Calculated properties

- tetragonal GeHf₄Si(100) slab in No. 97, d_slab = 9.8 Å: PBEsol workfunction 3.15 eV
- monoclinic Ba₃Al₂Ge₄ (barium aluminum germanide) in No. 12, (010) slab, d_slab = 8.7 Å: r2SCAN workfunction 3.10 eV
- cubic TiPd₂In intermetallic in No. 225, (110) slab, d_slab = 6.7 Å: MS-B86bl workfunction 4.17 eV
- tetragonal ZrCoSi (zirconium cobalt silicide) in No. 129, (100) slab, d_slab = 5.6 Å: v2-sregTM workfunction 3.95 eV
- cubic LiTaCoGa intermetallic in No. 216, (110) slab, d_slab = 10.3 Å: WC workfunction 3.47 eV
- monoclinic Fe₂Pd₈Au intermetallic in No. 12, (110) slab, d_slab = 11.2 Å: HSE06 workfunction 4.52 eV
- ZrRuAl in P-62m, (10-10) surface, 8.4 Å film: PBEsol workfunction 3.92 eV
- orthorhombic MoCr intermetallic in No. 65, (010) slab, d_slab = 6.4 Å: LDA (remark: doubtful) workfunction 4.70 eV
- orthorhombic NbW intermetallic in No. 65, (010) slab, d_slab = 4.5 Å: PBEsol workfunction 4.64 eV
- rhombohedral ClHLu in No. 166, 2D form, 3L: vdW-DF-cx workfunction 3.27 eV
- RuPt2Au in R-3m, (11-20) surface, 6.9 Å film: PBEsol workfunction 5.09 eV
- tetragonal SrAg₂Zn₂ intermetallic in No. 129, (100) slab, d_slab = 4.5 Å: BEEF-vdW (remark: doubtful) workfunction 3.61 eV